Computed values

Q: What does scalar-relativistic CCSD(T) give for an isolated system of one neutral vanadium atom and one neutral gold atom (lowest electronic state found, classical scattering by the repulsive part of the potential, by centre-of-mass energy) (remark: not checked against measurements; less sure, as one determinant describes the pair poorly)?
A: The momentum-transfer cross section at 100 eV is 4.33 Å², the momentum-transfer cross section at 300 eV is 2.77 Å², the momentum-transfer cross section at 1000 eV is 1.58 Å² and the momentum-transfer cross section at 3000 eV is 0.857 Å².

Q: What does scalar-relativistic CCSD(T) give for an isolated system of one neutral nickel atom and one neutral silver atom (lowest electronic state found, classical scattering by the repulsive part of the potential, by centre-of-mass energy) (remark: not checked against measurements; less sure, as one determinant describes the pair poorly)?
A: The momentum-transfer cross section at 100 eV is 4.17 Å².

Task: estimate the scalar-relativistic CCSD(T) result for an isolated system of one neutral gallium atom and one neutral iridium atom (lowest electronic state found, classical scattering by the repulsive part of the potential, by centre-of-mass energy) (remark: not checked against measurements).
Answer: momentum-transfer cross section at 100 eV 4.54 Å²

Q: What does scalar-relativistic PBE0 give for an isolated system of one neutral beryllium atom and one neutral niobium atom (lowest electronic state found, classical scattering by the repulsive part of the potential, by centre-of-mass energy) (remark: not checked against measurements)?
A: The momentum-transfer cross section at 100 eV is 2.23 Å², the momentum-transfer cross section at 300 eV is 1.20 Å², the momentum-transfer cross section at 1000 eV is 0.529 Å² and the momentum-transfer cross section at 3000 eV is 0.212 Å².